DFT results

1. Mo₂SeTe₃ (space group P3m1), +1.5% (0001) biaxial strain: LDA volume 23.1 Å³/atom
2. AlB₅N₆ (space group Cm), +2.4% (001) biaxial strain: GFN1-xTB (tight binding) volume 7.0 Å³/atom